Relaxed structures from a DFT study of C on In's site at the In core of the 30° Shockley partial in InP (F-43m)

They can include metastable forms and reference structures, such as a clean host or a free molecule. Learned potentials proposed many of the starting structures, and made any amorphous part.

The defect in the dipole's cell (CIn287P288), relaxed in r2SCAN:
576
Lattice="22.3452 -20.4671 0.9988 21.172 20.4671 -0.9253 0 0 16.707" pbc="T T T"
P 13.004 9.8 -0.408
In 27.549 7.219 -0.251
P 27.516 9.773 -0.255
In 29.921 10.614 -0.346
In 15.424 10.668 -0.293
P 15.443 13.243 -0.286
P 17.893 6.393 -0.229
P 25.144 6.374 -0.194
In 20.312 7.232 -0.191
P 20.282 9.788 -0.209
In 22.696 10.631 -0.201
P 22.696 13.188 -0.163
In 25.103 14.035 -0.196
In 17.878 14.062 -0.184
In 25.219 3.82 -0.132
P 17.941 16.623 -0.098
P 25.126 16.59 -0.113
In 20.37 17.48 -0.065
In 15.863 0.44 0.037
In 22.965 0.414 0.022
P 13.524 -0.485 0.143
In 28.029 -2.951 0.23
In 13.551 -3.041 0.296
P 33.004 -3.72 0.381
In 11.18 -6.577 0.486
In 32.952 -6.309 0.481
P 11.229 -4.061 0.498
P 8.744 -7.309 0.62
In 6.346 -3.014 0.741
In 35.434 -2.918 0.868
P 6.384 -0.449 0.873
In 4.049 0.467 0.991
P 42.888 -0.425 1.08
In 40.476 0.431 1.124
P 4.402 3.001 1.246
P 35.602 -0.399 1.334
In 6.857 3.832 1.307
P 6.919 6.391 1.419
In 35.919 3.9 1.549
P 9.971 -0.643 1.638
P 35.968 6.444 1.57
In 9.358 7.209 1.615
P 11.891 2.92 1.72
P 33.528 3.1 1.716
In 31.173 7.218 1.666
P 31.147 9.776 1.714
In 11.792 10.677 1.663
In 14.302 3.826 1.845
P 14.242 6.386 1.762
P 28.771 6.377 1.824
In 16.664 7.242 1.845
P 16.644 9.805 1.807
In 26.312 10.626 1.84
In 28.831 3.821 1.894
P 21.525 6.38 1.905
In 23.936 7.225 1.896
P 23.903 9.782 1.884
In 19.067 10.643 1.876
P 19.081 13.203 1.908
P 26.305 13.182 1.878
In 21.499 14.051 1.931
P 31.277 -0.459 1.999
In 26.634 0.418 2.046
P 19.187 2.979 1.955
P 26.436 2.968 1.956
In 21.6 3.824 1.97
P 21.553 16.61 2.02
In 23.968 17.47 1.999
P 24.222 -0.434 2.1
In 12.244 0.407 2.146
In 19.361 0.428 2.134
In 21.925 -16.62 2.25
P 16.959 -0.428 2.185
P 19.513 -17.483 2.3
P 21.998 -14.062 2.334
In 24.417 -13.211 2.341
In 22.004 -6.387 2.337
P 21.944 -3.831 2.26
In 17.108 -2.982 2.299
In 24.359 -2.986 2.264
In 17.199 -13.189 2.407
P 24.444 -10.65 2.371
P 17.205 -10.637 2.43
In 19.614 -9.79 2.378
In 26.866 -9.806 2.416
P 19.591 -7.234 2.358
P 26.86 -7.245 2.384
In 14.756 -6.413 2.447
P 14.714 -3.855 2.409
P 29.242 -3.835 2.354
In 31.661 -2.955 2.401
In 33.511 0.644 2.38
In 29.28 -6.393 2.46
In 9.963 -3.109 2.481
P 31.725 -10.679 2.557
In 12.378 -9.837 2.563
P 12.362 -7.285 2.608
P 34.163 -7.211 2.597
In 7.538 -6.45 2.716
In 36.598 -6.399 2.823
P 7.56 -3.896 2.779
In 7.813 0.423 2.808
P 36.667 -3.841 2.925
In 39.107 -3.004 3.018
P 2.946 -0.436 3.093
In 0.552 0.437 3.141
P 39.362 -0.455 3.24
In 36.983 0.385 3.371
P 8.129 2.924 3.38
P 37.101 2.965 3.589
In 10.589 3.721 3.748
P 10.58 6.308 3.726
In 34.776 7.277 3.672
In 32.379 3.983 3.817
P 32.351 6.507 3.796
In 12.997 7.212 3.833
P 13.003 9.787 3.769
In 29.94 10.628 3.816
P 17.883 6.386 3.949
In 27.563 7.234 3.914
P 27.53 9.788 3.917
In 15.429 10.634 3.898
P 15.456 13.197 3.921
P 15.528 2.971 3.971
P 30.04 2.964 3.973
In 17.953 3.825 4.026
In 25.225 3.821 4.037
P 25.159 6.377 3.978
In 20.304 7.23 3.986
P 20.28 9.79 3.968
In 22.696 10.638 3.975
P 22.707 13.2 4.013
In 17.88 14.041 4.008
In 25.12 14.053 3.979
In 30.126 0.388 4.124
P 22.824 2.971 4.064
P 17.943 16.599 4.112
P 25.18 16.615 4.063
In 20.364 17.463 4.128
P 27.742 -0.454 4.202
P 20.607 -0.432 4.207
In 15.669 0.425 4.237
In 23.007 0.42 4.183
P 23.121 -17.475 4.334
In 25.545 -16.616 4.341
In 20.731 -2.985 4.344
In 18.319 -16.621 4.402
P 25.624 -14.058 4.434
In 20.8 -13.206 4.432
P 23.211 -7.241 4.435
In 18.385 -6.391 4.449
P 18.328 -3.837 4.38
P 25.569 -3.846 4.376
In 27.986 -2.997 4.413
P 13.228 -0.439 4.37
P 18.392 -14.061 4.478
In 28.051 -13.213 4.501
P 20.815 -10.647 4.464
P 28.089 -10.648 4.516
In 16.007 -9.795 4.529
In 23.23 -9.799 4.457
P 15.982 -7.246 4.521
In 25.629 -6.403 4.46
P 32.992 -3.731 4.546
In 13.481 -2.99 4.476
P 13.607 -10.652 4.626
In 30.517 -9.8 4.628
P 30.533 -7.224 4.565
In 11.119 -6.369 4.669
In 32.951 -6.318 4.659
P 11.063 -3.777 4.69
P 8.742 -7.282 4.791
In 6.43 -3.009 4.911
In 35.456 -2.973 5.017
P 6.715 -0.446 5.002
In 4.264 0.423 5.14
In 33.591 0.657 5.172
P 42.884 -0.446 5.292
In 40.507 0.433 5.365
P 4.434 2.978 5.415
P 35.833 -0.473 5.496
In 6.876 3.81 5.465
P 6.927 6.374 5.585
In 35.958 3.909 5.684
P 35.985 6.451 5.745
In 9.36 7.201 5.785
In 11.791 10.667 5.837
P 11.84 2.883 5.926
P 33.573 3.11 5.881
P 14.228 6.361 5.945
In 31.14 7.296 5.899
P 31.136 9.834 5.915
In 14.272 3.794 6.035
In 28.815 3.835 6.031
P 28.76 6.391 6.004
In 16.653 7.224 6.029
P 16.642 9.789 6.003
In 26.314 10.622 6.013
P 19.193 2.979 6.127
P 26.424 2.971 6.137
In 21.604 3.823 6.143
P 21.528 6.379 6.077
In 23.94 7.222 6.065
P 23.904 9.778 6.057
In 19.066 10.633 6.057
P 19.085 13.194 6.098
P 26.3 13.174 6.057
In 21.502 14.048 6.111
P 31.47 -0.381 6.217
P 21.56 16.607 6.205
In 23.974 17.477 6.165
P 16.984 -0.433 6.284
P 24.169 -0.443 6.31
In 19.382 0.429 6.271
In 26.556 0.419 6.28
In 21.926 -16.615 6.432
P 21.931 -3.836 6.45
In 24.343 -2.995 6.45
P 19.516 -17.478 6.477
P 22.001 -14.057 6.515
In 24.416 -13.2 6.521
P 24.445 -10.642 6.549
P 19.587 -7.234 6.544
In 21.998 -6.391 6.521
P 14.718 -3.856 6.537
P 29.256 -3.821 6.524
In 17.111 -2.986 6.457
In 17.216 -13.182 6.578
P 17.209 -10.631 6.615
In 19.617 -9.788 6.559
In 26.868 -9.8 6.596
P 26.864 -7.238 6.56
In 14.765 -6.41 6.607
In 29.287 -6.386 6.63
In 31.671 -2.914 6.561
In 12.102 0.396 6.565
P 31.724 -10.689 6.734
In 12.38 -9.822 6.706
P 12.366 -7.275 6.702
P 34.159 -7.224 6.773
In 7.537 -6.473 6.906
In 9.928 -3.109 6.919
In 36.595 -6.418 7.01
P 7.531 -3.922 6.999
P 36.653 -3.86 7.112
In 39.09 -3.005 7.209
P 2.976 -0.426 7.203
In 7.673 0.44 7.233
In 0.575 0.434 7.302
P 39.341 -0.454 7.462
In 36.98 0.459 7.564
P 8.085 2.96 7.582
P 9.928 -0.635 7.745
P 37.118 3.006 7.755
In 34.772 7.292 7.84
In 10.558 3.742 7.942
In 32.352 3.935 7.942
P 10.571 6.323 7.908
P 13.003 9.792 7.948
P 32.362 6.47 7.972
In 12.994 7.217 8.011
In 29.921 10.617 8.028
P 15.558 2.974 8.145
P 30.002 3.01 8.142
P 17.893 6.392 8.127
In 27.547 7.228 8.097
P 20.283 9.786 8.146
P 27.516 9.779 8.098
In 15.426 10.649 8.086
In 22.698 10.629 8.15
P 15.448 13.219 8.123
In 30.166 0.465 8.234
P 22.812 2.968 8.246
In 17.969 3.839 8.2
In 25.213 3.821 8.22
P 25.145 6.375 8.159
In 20.313 7.23 8.161
P 22.699 13.186 8.191
In 25.106 14.033 8.156
In 17.879 14.051 8.19
P 25.128 16.588 8.243
P 17.939 16.612 8.302
In 20.368 17.473 8.311
P 20.558 -0.427 8.401
P 27.798 -0.439 8.369
In 15.864 0.44 8.39
In 22.967 0.416 8.393
P 23.127 -17.477 8.511
In 25.554 -16.619 8.505
In 20.713 -2.98 8.528
P 13.525 -0.483 8.496
In 18.349 -16.613 8.586
P 25.625 -14.061 8.604
In 20.807 -13.202 8.613
P 20.821 -10.644 8.643
In 23.235 -9.796 8.638
P 23.218 -7.238 8.613
In 18.371 -6.386 8.631
In 25.635 -6.396 8.637
P 18.305 -3.829 8.562
P 25.577 -3.838 8.552
In 27.993 -2.99 8.581
P 18.399 -14.056 8.656
In 28.056 -13.227 8.67
P 28.086 -10.659 8.692
In 15.993 -9.79 8.707
P 15.963 -7.235 8.703
P 30.521 -7.234 8.74
P 32.96 -3.758 8.709
In 13.553 -3.039 8.651
P 13.581 -10.624 8.804
In 30.513 -9.81 8.804
In 11.182 -6.575 8.845
In 32.939 -6.342 8.833
P 11.23 -4.058 8.853
P 8.746 -7.305 8.981
In 6.349 -3.017 9.094
In 35.402 -3.008 9.182
P 6.385 -0.452 9.231
In 4.051 0.464 9.355
P 42.899 -0.432 9.482
P 35.687 -0.463 9.587
In 40.49 0.424 9.583
P 4.402 3 9.605
In 6.857 3.831 9.663
P 6.918 6.39 9.777
In 33.515 0.654 9.905
In 35.978 3.905 9.859
P 35.973 6.443 9.912
P 9.973 -0.643 9.992
P 33.561 3.127 10.034
In 9.358 7.208 9.972
In 11.793 10.674 10.017
P 11.891 2.92 10.073
P 14.243 6.385 10.117
In 31.166 7.233 10.101
P 31.145 9.787 10.104
In 14.302 3.825 10.199
In 28.799 3.857 10.228
P 28.759 6.403 10.185
In 16.666 7.236 10.205
In 23.935 7.226 10.247
P 16.649 9.798 10.18
P 23.904 9.781 10.237
In 19.072 10.637 10.234
In 26.312 10.627 10.196
P 26.307 13.181 10.232
P 19.186 2.977 10.31
P 26.422 2.97 10.314
In 21.597 3.824 10.325
P 21.524 6.379 10.258
P 19.089 13.197 10.274
In 21.505 14.046 10.29
P 31.351 -0.438 10.377
P 21.56 16.604 10.386
In 23.973 17.468 10.357
P 16.956 -0.429 10.541
P 24.222 -0.433 10.482
In 12.244 0.408 10.499
In 19.357 0.427 10.492
In 26.63 0.423 10.474
In 21.931 -16.621 10.615
P 21.945 -3.831 10.621
In 24.36 -2.985 10.632
P 19.518 -17.485 10.669
P 21.999 -14.062 10.697
In 24.417 -13.21 10.7
P 24.444 -10.649 10.729
In 19.615 -9.79 10.732
P 19.592 -7.234 10.715
P 26.859 -7.241 10.739
In 22.005 -6.387 10.697
P 29.232 -3.827 10.703
In 17.108 -2.983 10.656
In 31.653 -2.979 10.738
In 17.209 -13.189 10.752
P 17.206 -10.638 10.783
In 26.865 -9.803 10.771
In 14.757 -6.412 10.807
In 29.28 -6.391 10.807
P 14.714 -3.855 10.766
In 9.965 -3.108 10.836
P 31.724 -10.68 10.917
In 12.379 -9.835 10.931
P 12.362 -7.284 10.969
P 34.158 -7.213 10.952
In 7.539 -6.448 11.075
P 7.562 -3.896 11.134
In 36.576 -6.351 11.201
In 7.819 0.425 11.161
P 36.593 -3.769 11.33
In 39.056 -2.979 11.385
P 2.952 -0.438 11.461
In 0.561 0.435 11.525
P 39.173 -0.42 11.639
P 8.132 2.926 11.734
In 36.733 0.424 11.839
P 37.089 2.976 11.934
In 34.767 7.229 12.031
In 10.591 3.724 12.102
P 10.583 6.312 12.082
P 13.004 9.794 12.125
In 32.4 3.795 12.229
P 32.377 6.36 12.172
In 13 7.217 12.188
In 29.934 10.636 12.193
P 15.527 2.97 12.326
P 29.998 3.005 12.309
P 17.886 6.38 12.305
P 25.149 6.382 12.335
In 20.305 7.226 12.341
In 27.55 7.24 12.28
P 20.285 9.785 12.323
P 27.525 9.793 12.276
In 22.699 10.635 12.329
In 15.424 10.657 12.255
P 15.447 13.228 12.28
In 25.124 14.05 12.334
P 22.818 2.971 12.421
In 17.953 3.821 12.382
In 25.216 3.828 12.397
P 22.714 13.195 12.367
In 17.877 14.057 12.359
P 25.188 16.612 12.417
In 30.282 0.48 12.523
P 17.927 16.617 12.459
In 20.352 17.468 12.477
P 20.599 -0.436 12.566
P 27.877 -0.415 12.58
In 15.664 0.424 12.592
In 22.996 0.42 12.552
P 23.124 -17.475 12.7
In 25.547 -16.612 12.7
P 18.325 -3.846 12.737
P 25.601 -3.824 12.737
In 20.727 -2.989 12.703
P 13.224 -0.44 12.724
In 18.324 -16.622 12.765
P 18.379 -14.065 12.834
P 25.625 -14.054 12.792
In 20.792 -13.204 12.791
P 20.814 -10.645 12.82
In 23.232 -9.791 12.815
P 23.224 -7.232 12.793
In 18.38 -6.401 12.807
In 25.645 -6.383 12.821
In 13.479 -2.991 12.832
In 28.022 -2.963 12.784
In 28.051 -13.207 12.857
P 28.088 -10.641 12.872
In 15.998 -9.818 12.886
P 15.978 -7.265 12.877
P 30.523 -7.214 12.919
P 32.934 -3.751 12.883
P 13.601 -10.694 12.983
In 30.513 -9.792 12.985
In 11.118 -6.369 13.029
In 32.942 -6.336 13.014
P 11.062 -3.777 13.046
P 8.739 -7.277 13.155
In 6.434 -3.006 13.264
In 35.28 -2.787 13.372
P 6.727 -0.444 13.356
In 4.28 0.426 13.494
P 42.824 -0.436 13.644
In 40.428 0.435 13.716
P 4.441 2.981 13.77
In 6.882 3.816 13.819
P 35.119 -0.144 13.936
P 6.933 6.382 13.938
C 33.533 0.721 14.136
In 35.881 3.741 14.053
P 35.915 6.317 14.102
In 9.365 7.212 14.139
P 33.55 2.553 14.195
In 31.165 7.239 14.248
In 11.797 10.684 14.192
P 11.842 2.885 14.281
P 14.229 6.364 14.298
P 16.645 9.792 14.346
P 31.142 9.788 14.264
P 31.942 -0.127 14.439
In 14.273 3.796 14.389
In 28.803 3.844 14.406
P 21.526 6.378 14.433
P 28.76 6.395 14.358
In 16.654 7.227 14.379
In 23.935 7.223 14.424
P 23.902 9.778 14.414
In 19.068 10.636 14.407
In 26.309 10.621 14.373
P 19.089 13.197 14.44
P 26.299 13.174 14.414
P 19.192 2.976 14.483
P 26.419 2.968 14.487
In 21.603 3.823 14.5
In 21.505 14.049 14.459
P 21.564 16.608 14.544
In 23.977 17.479 14.512
P 16.976 -0.439 14.638
In 19.371 0.426 14.626
In 26.594 0.416 14.631
P 24.195 -0.44 14.657
P 19.504 -17.477 14.843
In 21.918 -16.608 14.789
P 21.939 -3.84 14.804
In 17.105 -2.991 14.81
In 24.353 -2.991 14.807
P 22 -14.049 14.871
In 17.153 -13.253 14.935
In 24.418 -13.185 14.876
P 24.461 -10.623 14.903
In 19.592 -9.815 14.913
P 19.58 -7.254 14.898
P 26.91 -7.189 14.916
In 21.994 -6.398 14.876
P 14.714 -3.866 14.89
P 29.363 -3.699 14.886
In 31.815 -2.766 14.94
In 12.103 0.399 14.921
P 17.182 -10.686 14.968
In 26.886 -9.763 14.951
In 14.76 -6.421 14.961
In 29.339 -6.298 14.989
P 31.73 -10.676 15.087
In 12.378 -9.843 15.059
P 12.363 -7.294 15.054
P 34.161 -7.202 15.127
In 7.532 -6.464 15.263
In 36.573 -6.312 15.332
In 9.928 -3.107 15.274
P 7.53 -3.915 15.354
P 36.594 -3.721 15.414
In 39.062 -2.959 15.54
P 2.975 -0.424 15.543
In 0.575 0.438 15.626
In 7.679 0.444 15.587
P 39.144 -0.401 15.764
In 36.714 0.487 15.93
P 8.089 2.964 15.935
P 9.93 -0.634 16.1
P 37.082 3.014 16.153
In 34.754 7.247 16.194
In 10.561 3.745 16.296
In 32.415 3.737 16.262
P 10.575 6.327 16.259
P 32.383 6.322 16.277
In 12.996 7.223 16.363
In 30.346 0.468 16.515
P 15.557 2.974 16.498
P 30.005 2.996 16.485
P 22.816 2.968 16.599
In 17.969 3.839 16.553
P 20.556 -0.431 16.747
P 27.907 -0.406 16.673
P 23.13 -17.474 16.858
In 18.317 -16.611 16.944
In 25.556 -16.613 16.854
P 18.303 -3.837 16.913
P 25.61 -3.821 16.902
In 20.71 -2.984 16.877
P 18.381 -14.057 17.012
P 25.629 -14.054 16.954
In 20.793 -13.201 16.964
In 28.059 -13.216 17.02
P 20.819 -10.644 16.994
P 28.094 -10.647 17.043
In 23.235 -9.79 16.988
P 23.23 -7.231 16.964
In 18.365 -6.395 16.982
In 25.649 -6.38 16.988
In 15.982 -9.811 17.058
P 15.958 -7.253 17.054
P 30.536 -7.208 17.095
P 13.575 -10.662 17.152
In 30.518 -9.789 17.153
